Simulation summary

formula, symmetry, case, method, remark, E_f [eV/atom], expt.
SrGeCO, P3m1, -, LAK, doubtful: it includes the strain energy of another functional's geometry, -0.83, -
tetragonal HgS2Zn, #115, -, PET-MAD-S 1.6+D3(BJ) (machine-learned potential), -, -0.65, -
orthorhombic Al3N7Sc4, #71, -, MACE-MPA-0 (machine-learned potential), -, -1.58, -
FeTe2, P-3m1, -, rev-vdW-DF2, not the ground state, -0.09, FeTe2 (Pnnm): formation enthalpy -17.2 kcal/mol (298 K)
rhombohedral Co3Li2O8Ta, #166, -, r2SCAN, doubtful: it includes the strain energy of another functional's geometry, -1.95, -
monoclinic NbO6Sr2Zr, #12, -, SevenNet-0 (machine-learned potential), -, -3.00, -
orthorhombic CHfSiW, #47, -, PBE, -, 0.37, -
monoclinic CdSTe2Zn2, #8, -, MACE-MPA-0 (machine-learned potential), -, -0.54, -
cubic HgLiP, #216, -, LDA, -, -0.37, -
GeS2Se2Sn, -, two-dimensional (2D) nanosheet, r2SCAN, -, -0.28, -
monoclinic CuIn3, #12, -, PBEsol, -, 0.08, -
Pb2CuO3, Immm, -, PBEsol, -, -0.86, -
monoclinic Ga3Sn, #8, -, PBE, doubtful: it includes the strain energy of another functional's geometry, 0.06, -
rhombohedral BiSbSe3, #160, -, PBE+D3(BJ), -, -0.33, -
cubic HfSn, #198, -, r2SCAN, doubtful: it includes the strain energy of another functional's geometry, -0.30, -
cubic perovskite GaLaO3, -, -, PBEsol, -, -2.76, -
In4Ga4As3Sb5, Pmm2, -, TPSS, doubtful: it includes the strain energy of another functional's geometry, -0.12, -
monoclinic AlIn5N6, #8, -, PBE, -, -0.11, -
orthorhombic B2C2Co5Sm2, #55, -, PBE, -, 0.01, -
monoclinic Mo5N6W, #12, -, PET-OMat-S (machine-learned potential), -, -0.45, -
tetragonal Hg8S3Se2Te3, #99, -, PBE, -, 0.14, -
orthorhombic Bi2Sr2Zn, #72, -, PET-OMat-S (machine-learned potential), -, -0.68, -
PbBi4Te7, P-3m1, -, MACE-MPA-0 (machine-learned potential), doubtful: it includes the strain energy of another functional's geometry, -0.29, formation enthalpy -253 kJ/mol (298 K)
rhombohedral AlGa2InO6, #146, -, LAK, doubtful: it includes the strain energy of another functional's geometry, -2.37, -